Computed values

Calculations on Ta₂Bi₄SrO₁₁Te in Pmc2₁ with r2SCANh yield a net magnetic moment of 0.0 μB/atom.
Calculations on AlRuLiSi in F4̄3m with r2SCAN meta-GGA yield a net magnetic moment of 0.0 μB/atom.
Calculations on PdRb₆Ge₂S₈ in C2/m with rev-vdW-DF2 yield a net magnetic moment of 0.0 μB/atom.
Calculations on AlGaAg in P3m1 with r2SCAN meta-GGA yield a net magnetic moment of 0.0 μB/atom.
With r2SCAN+rVV10, we obtain for ordered RbW₁.₅Mo₁.₅Te₁.₅Se₁.₅ in P6̄ a net magnetic moment of 0.0 μB/atom.
Calculations on pseudowollastonite (calcium metasilicate) in C2/c with PBE0 yield a net magnetic moment of 0.0 μB/atom.
Calculations on La2NpO4S in Amm2 with r2SCAN+U (remark: the magnetic order is undecided) yield a net magnetic moment of 0.4 μB/atom.
Calculations on KBa2Bi2O7 in I4/mmm with r2SCAN meta-GGA yield a net magnetic moment of 0.0 μB/atom.
Calculations on HgGeS in P21/m with r2SCAN+rVV10 yield a net magnetic moment of 0.0 μB/atom.
With r2SCAN+U, we obtain for BiMnO3 in R3 a net magnetic moment of 0.8 μB/atom. In experiments on BiMnO3 (monoclinic perovskite, C2/c), the saturation moment per atom is 0.72 μB.
With r2SCAN meta-GGA, we obtain for ReB₃ (rhenium triboride) in P6₃/mmc a net magnetic moment of 0.0 μB/atom.
With r2SCANh, we obtain for BaTl₂O₄ in I4/m a net magnetic moment of 0.0 μB/atom.
With r2SCAN+rVV10, we obtain for In₄LiP₃TeS in R3m a net magnetic moment of 0.0 μB/atom.
With HSE06 hybrid DFT, we obtain for Bi₆O₆TeBr₄ in Amm2 a net magnetic moment of 0.0 μB/atom.
With r2SCAN+rVV10, we obtain for SnGa₂Se₃ in P6₃mc a net magnetic moment of 0.0 μB/atom.
With r2SCAN+rVV10, we obtain for HgGe₄Te₅ in P3m1 a net magnetic moment of 0.0 μB/atom.
With r2SCAN meta-GGA, we obtain for Al₂Be₃SiS₈ in P4̄ a net magnetic moment of 0.0 μB/atom.
Calculations on ZnNb₁₂Sb₃ in Fm3̄ with revTPSS yield a net magnetic moment of 0.0 μB/atom.
Calculations on Ga₂Ni₂V in P3̄m1 with DFT (PBEsol) yield a net magnetic moment of 0.2 μB/atom.
Calculations on ordered GeAs₁.₅P₀.₅ in Pmm2 with HSE06 hybrid DFT yield a net magnetic moment of 0.0 μB/atom.
With r2SCAN meta-GGA, we obtain for TiAlYSrO₆ in R3 a net magnetic moment of 0.0 μB/atom.
With r2SCAN+rVV10, we obtain for AuCuSiSe₃ in Cc a net magnetic moment of 0.0 μB/atom.
Calculations on Zn₄Hg₃Se₇ in P6₃ with r2SCAN meta-GGA yield a net magnetic moment of 0.0 μB/atom.
Calculations on PtSi₃P₄ in I4̄2m with r2SCAN meta-GGA yield a net magnetic moment of 0.0 μB/atom.